DFT results

r2SCAN-D4//ωB97X-D3(BJ) predicts that the gas-phase dissociative electron attachment e⁻ + SiMe3(OtBu) → SiMe3 + OtBu⁻ (remark: not checked against measurements) has a thermochemical threshold at 0 K of 3.02 eV. ωB97M-V//ωB97X-D3(BJ) predicts that the gas-phase dissociative ionization e⁻ + GeHEt → GeH⁺ + C2H5 + 2 e⁻ (remark: not checked against measurements) has a thermochemical threshold at 0 K of 10.20 eV. ωB97M-V//ωB97X-D3(BJ) gives the gas-phase ion-pair formation e⁻ + SnH3(NHMe) → SnH2(NHMe)⁺ + H⁻ + e⁻ (remark: not checked against measurements) a thermochemical threshold at 0 K of 9.02 eV. ωB97M-V//ωB97X-D3(BJ) gives the ReF + O⁺ + 2e⁻ channel in the electron ionization of gas-phase ReOF (remark: not checked against measurements; a ground state's spin is unsure) a thermochemical threshold at 0 K of 20.23 eV.